When BaSrMg4Bi4 in #164 is calculated with HSE06@PBE, the computed Eg (direct) is 1.002 eV.